Simulation summary

BAl4AsSb4 (Imm2); PET-OMAD-S (machine-learned potential) (remark: without LO-TO splitting); maximum zone-center phonon frequency (no LO-TO splitting): 537 cm⁻¹
GeBr4 (I-42m), at 4.5 GPa; HSE06+D3; calculated E_gap: 3.69 eV